Crystal & Space group & Theory & CIELAB lightness & CIELAB red-green coordinate a* & CIE 1976 b* coordinate & C* \\
\hline
monoclinic La$_2$YHfAs$_4$ & P2/m, no. 10 & r²SCAN+rVV10 & 68 & -1 & 0.00 & 1 \\
Y3ZnIn2 & P-3m1 & r2SCAN meta-GGA & 80 & 1 & -1 & 1 \\
YMgNi2Ge2 & P-3m1 & r2SCAN meta-GGA & 71 & 1 & 9 & 9 \\
Ba2AgAu4In3 & P-4m2 & r2SCAN meta-GGA & 85 & -1 & 4 & 4 \\
monoclinic PtSbSe$_4$ & C2/m, no. 12 & r²SCAN+rVV10 & 72 & 1 & -5 & 5 \\
Ta3Ir4Zn & P4/mmm & r2SCAN meta-GGA & 77 & -1 & -2 & 2 \\
orthorhombic ScPtGaSi & Cmc2$_1$, no. 36 & r2SCAN meta-GGA & 77 & 1 & 1 & 1 \\
hexagonal Ti$_4$ZnAlO$_2$ & P$\bar{6}$m2, no. 187 & r2SCAN meta-GGA & 79 & 1 & 4 & 5 \\
hexagonal Pt$_3$B & P6$_3$22, no. 182 & r2SCAN meta-GGA & 80 & -1 & 6 & 6 \\
cubic VMnRuGa & F$\bar{4}$3m, no. 216 & r2SCAN meta-GGA & 80 & 2 & 2 & 3 \\
hexagonal ScAgZn & P6$_3$/mmc, no. 194 & r2SCAN meta-GGA & 78 & -1 & 3 & 3 \\
hexagonal Sc$_6$NiAl$_2$ & P$\bar{6}$2m, no. 189 & r2SCAN meta-GGA & 74 & -1 & 4 & 4 \\